Simulation summary

clean Ge(001) 2×1, neutral Bi atom on Ge's site, 1.28 nm² cell by r2SCAN+rVV10 -> average bond length between Bi in the second atomic layer and its host neighbors 2.75 Å, mean bond length of Bi to its host neighbors in the third layer, inter-row site 2.72 Å, ⟨d(Bi–host)⟩, layer 3, under a dimer row 2.90 Å, d̄(Bi–host), fourth layer, inter-row site 2.72 Å, d̄(Bi–host), fourth layer, under-row site 2.71 Å, mean Bi-host bond distance (Bi in the 6th atomic layer) 2.69 Å